First-principles data

Sc3RhO (space group Cmcm, orthorhombic)
functional: r2SCAN
density: 5.24 g/cm³
energy above competing phases: 24 meV/atom
cohesive energy: 5.78 eV/atom
states at Fermi level: 0.80 per eV per atom

Cd2SiTe4 (space group I-42m, tetragonal)
functional: vdW-DF3-opt2
density: 5.34 g/cm³
energy above competing phases: 17 meV/atom

Sb2AsTe (space group R-3m, rhombohedral)
functional: r2SCAN+rVV10
density: 6.77 g/cm³
energy above competing phases: 106 meV/atom
cohesive energy: 2.74 eV/atom
states at Fermi level: 0.63 per eV per atom

MnCo3B4 (space group Pm)
functional: r2SCAN
density: 7.30 g/cm³
energy above competing phases: 55 meV/atom
cohesive energy: 5.52 eV/atom
states at Fermi level: 0.44 per eV per atom

Hf4ZrC4 (space group C2/m)
functional: r2SCAN
density: 11.20 g/cm³
energy above competing phases: 15 meV/atom
cohesive energy: 7.84 eV/atom
states at Fermi level: 0.23 per eV per atom

MnPt2 (space group I41/amd, tetragonal)
functional: r2SCAN
density: 16.51 g/cm³
energy above competing phases: 1 meV/atom
cohesive energy: 5.46 eV/atom
states at Fermi level: 0.35 per eV per atom

Cr5Si (space group Cmmm)
functional: r2SCAN
density: 6.49 g/cm³
energy above competing phases: 46 meV/atom
states at Fermi level: 0.77 per eV per atom

MgGa2SiN4 (space group Pmn21)
functional: r2SCAN+rVV10
density: 4.71 g/cm³
energy above competing phases: 6 meV/atom
cohesive energy: 5.03 eV/atom

RhZn6 (space group C2/c, monoclinic)
functional: vdW-DF-cx
density: 8.59 g/cm³
energy above competing phases: 22 meV/atom
states at Fermi level: 0.39 per eV per atom

Cu2ZnSiTeS3 (space group Pmn21)
functional: r2SCAN
density: 4.66 g/cm³
energy above competing phases: 62 meV/atom
cohesive energy: 3.64 eV/atom

ErMnSi (space group Pnma)
functional: r2SCAN
density: 7.49 g/cm³
energy above competing phases: -8 meV/atom
states at Fermi level: 0.76 per eV per atom

LiZn2InS4 (space group I-42m)
functional: r2SCAN+rVV10
density: 3.82 g/cm³
energy above competing phases: 9 meV/atom
cohesive energy: 3.53 eV/atom

protoenstatite (MgSiO3)
functional: r2SCAN
density: 3.10 g/cm³
energy above competing phases: 6 meV/atom
cohesive energy: 6.04 eV/atom
experiment: density = 3.1 g/cm³ (protoenstatite, theoretical density)

HfS (space group P4/nmm, tetragonal)
functional: r2SCAN
density: 9.97 g/cm³
energy above competing phases: 236 meV/atom
cohesive energy: 6.11 eV/atom
states at Fermi level: 0.30 per eV per atom

Zr3SnO8 (space group P1, triclinic)
functional: r2SCAN
density: 6.07 g/cm³
energy above competing phases: 33 meV/atom
cohesive energy: 6.83 eV/atom

La2YC6 (space group C2/m)
functional: optB86b-vdW
density: 5.16 g/cm³
energy above competing phases: 24 meV/atom
states at Fermi level: 0.32 per eV per atom